First-principles data

With r2SCAN+U shifted to the HSE06 gap, we obtain for Li2Mo(PO4)2 in Cc a refractive index n at 47° from [100] (λ = 589 nm) of 1.72, a refractive index for 589 nm light polarised parallel to the b-axis of 1.84 and a refractive index n for 589 nm light polarised at 39° to the c axis of 1.84. Calculations on Tl2Np2O7 in C2/m with r2SCAN+U yield a magnetic moment per atom of 0.00 Bohr magnetons per atom. With r2SCAN+rVV10, we obtain for C16H12N2 in P21/c a hole eff. mass (a direction) of 2.8 m0, an effective hole mass along the ab-plane normal of 11 m0 and an effective mass of holes in the b direction of 36 m0. With r²SCAN, we obtain for Hf2VPd4As4 in Pm a free-carrier plasma frequency of 1.62 eV, an rms Fermi velocity ⟨v_F²⟩^(1/2) of 2.50 ×10⁵ m/s, a ρλ of 51.2 ×10⁻¹⁶ Ω m², a minimum plasma energy ħω_p of 1.20 eV, a maximum plasma energy ħω_p of 1.84 eV and a ρλ along the most favorable axis of 39.9 ×10⁻¹⁶ Ω m². With r²SCAN, we obtain for Ca3Au2Zn2As4 in P-3m1 a Fermi-level DOS including spin-orbit effects of 0.04 per eV per atom. Calculations on KGdGeS4 in P21 with r2SCAN+rVV10 yield a pressure derivative of the band gap of -47.8 meV/GPa, a theoretical volumetric deformation potential of the energy gap of 1.31 eV, a theoretical V(∂Eg^dir/∂V) of 0.39 eV, a logarithmic volume derivative of the magnetic moment of 0.00 and a modulus of hydrostatic compression of 27.5 GPa. Calculations on TaPt9Sn2 in P4/mmm with r²SCAN yield a small-sphere absorption in water over the 400–700 nm range of 8.6 μm²/μm³ and a small-sphere absorption in water over the 700–1350 nm range of 2.7 μm²/μm³. Calculations on TlAgBaF6 in P312 with r2SCAN + SOC yield a valence-band spin-splitting energy of 52 meV and a CB spin splitting of 0.00 meV. With r²SCAN, we obtain for MgPtGa2 in Cmcm an atomic volume of 17.0 Å³/atom. With r²SCAN, we obtain for AlVO4 in Cmcm a Vzz at the Al nucleus of 0.72 ×10²¹ V/m², an aluminum electric field gradient (EFG) asymmetry parameter of 0.55, an unsigned quadrupole coupling constant (QCC) of Al of 2.56 MHz, a highest nuclear quadrupole resonance frequency of aluminum of 0.730 MHz, a Vzz at the V nucleus of 2.29 ×10²¹ V/m² and a vanadium electric field gradient (EFG) asymmetry parameter of 0.07. With r²SCAN, we obtain for Cs2Zr(PO4)2 in P-3m1 an atomic volume of 18.8 Å³/atom. Calculations on CaFeSbO5 in C2/c with HSE yield a theoretical Eg (direct) of 4.02 eV and a theoretical band gap in the presence of spin-orbit coupling of 4.02 eV. Calculations on CaY2Po4 in P2/m with HSE yield a theoretical bandgap of 0.95 eV. With r²SCAN, we obtain for Ag5Au6Sn in Immm a ΔHf of -0.06 eV per atom. Calculations on LaScSb in P4/nmm with r2SCAN+rVV10 yield a logarithmic volume derivative of the magnetic moment of 0.38 and a modulus of hydrostatic compression of 65.2 GPa. With r2SCAN+rVV10, we obtain for Y8GaTe4Se3 in R-3m an unscreened Drude ħω_p of 2.73 eV, a minimum Drude plasma frequency over polarization directions of 2.10 eV, a lowest plasmon frequency of 15.94 eV, a plasmonic quality factor −ε1/ε2 at 633 nm of 0.01, a solar-weighted absorptance of an optically thick sample of 55 % and a T_lum (film thickness 10 nm) of 57 %. Calculations on C16H16BrNO4 in Cc with r2SCAN+rVV10 yield a ΔHf of -0.20 eV per atom. With r²SCAN, we obtain for Li2AgAlF6 in R3 a density-of-states mass of conduction electrons of 0.65 m0, a Nc at room temperature of 1.3e+19 cm⁻³, an energy distance from the lowest conduction band to the next of 4.86 eV, a hole effective mass of 40 m0, a hole density-of-states effective mass of 34 m0 and a Nv at room temperature of 5e+21 cm⁻³. Calculations on La4RuSeS2 in P2/m with r2SCAN+rVV10 yield a Se 4p orbital occupancy per atom of 4.5, a normalized first moment of the occupied Se 4p projected density of states about EF of -4.17 eV, a S 3p orbital occupancy per atom of 4.6 and a normalized first moment of the occupied S 3p projected density of states about EF of -4.31 eV. Calculations on SrSnF6 in R-3m with r2SCAN shifted to the HSE06 gap yield a zero-frequency electronic refractive index of 1.48, an ε_inf of 2.20, a RI at 589 nm of 1.49, a Δn (long-wavelength limit) of 0.027, an optical birefringence at 589 nm of 0.028 and an Abbe's number of 92. With r²SCAN, we obtain for NaLi2AuO2 in Pnnm a ΔHf of -1.45 eV per atom. With r²SCAN, we obtain for RuRhPd in P4/nmm a ⟨q_Bader⟩(Ru) of 0.11 e, a ⟨q_Bader⟩(Rh) of -0.05 e and a ⟨q_Bader⟩(Pd) of -0.06 e. Calculations on Cs2AuH5 in I4mm with r²SCAN yield a hole eff. mass (ab plane) of 1.2 m0 and a m*h,∥c of 34 m0. With HSE, we obtain for CsNaAl2Br8 in R-3 a theoretical bandgap of 5.66 eV.